HgIRb in P4/nmm | r²SCAN+rVV10 | energy of formation: -1.04 eV/atom
TaZr3 in Pmmn | r²SCAN | interband ε2 (3 eV): 18 | interband ε2 (5 eV): 11